According to TASK, Cd₄SeS₃ in P4̄3m has a calculated TASK lowest direct band gap minus fundamental band gap of 0.00 eV.
According to TASK, 3R beta-indium sesquiselenide has a calculated TASK lowest direct band gap minus fundamental band gap of 0.45 eV.
At the TASK level, YHf₃O₃N₃ in R3̄ shows a calculated TASK lowest direct band gap minus fundamental band gap of 0.43 eV.
At the TASK level, Y₂TiS₅ in Pbam shows a calculated TASK lowest direct band gap minus fundamental band gap of 0.00 eV.